r²SCAN run on Cu7Co (space group P2/m), Fe(Cu) center (site 4 of 5), 1 in 28 finished: substitutional energy = 0.21 eV
HSE run on γ-MoC, Au(Mo) center, 1 in 18 finished: substitutional energy = 5.65 eV
PBEsol+U+SOC run on UNCl (space group P4/nmm), C substituting for N, 1 in 8 (remark: doubtful) finished: density of states within about 0.4 eV of the Fermi energy = 0.071 states/eV per atom
DFT-LDA run on AlAuSe2 (space group C2/m) finished: computed E_gap = 0.93 eV